DFT results

* CaAlInO4 (P21/m): hybrid DFT (HSE06) volume 12.1 Å³/atom